Q: What does PET-OMAD-S+D3(BJ) (machine-learned potential) give for chalcopyrite As₂BeSn (I4̄2d, #122)?
A: The lowest zone-center optical phonon frequency (negative if imaginary) is 69.50 cm^-1.